Calculated properties

HSE06+D3 run on Tl2B2Se7 (C2/c) finished: magnetic moment per atom = 0.0 μB per atom
HSE06 run on AgAlTe2 (I-42d) finished: magnetic moment per atom = 0.0 μB per atom
r2SCAN run on ZnBeGe2N4 (I-42m) finished: magnetic moment per atom = 0.0 μB per atom
r2SCAN run on intermetallic WFe2 (P63/mmc) finished: magnetic moment per atom = 1.7 μB per atom
r2SCAN run on lithium strontium phosphide (Li4SrP3) (I4/mmm) finished: magnetic moment per atom = 0.0 μB per atom
r2SCAN run on yttrium cobalt boride (YCo2B6) (Immm) finished: magnetic moment per atom = 0.0 μB per atom
r2SCAN run on Sr3GeBr2 (C2/m) finished: magnetic moment per atom = 0.0 μB per atom
r2SCAN run on MgSnO3 (Pm-3m) finished: magnetic moment per atom = 0.0 μB per atom
r2SCAN run on Al3O3N (R-3m) finished: magnetic moment per atom = 0.0 μB per atom
r2SCAN+U run on Na2LiMgCO7P (P21/m) finished: magnetic moment per atom = 0.0 μB per atom
r2SCAN run on aluminum chromium chloride (AlCrCl6) (C2) (remark: the magnetic order is undecided) finished: magnetic moment per atom = 0.4 μB per atom
r2SCAN run on Ca3RuO6 (R-3) finished: magnetic moment per atom = 0.2 μB per atom